DFT results

Crystal	Space group	Functional	Theoretical band gap [eV]
AgCuSn	Pmc2_1	HSE06	0.00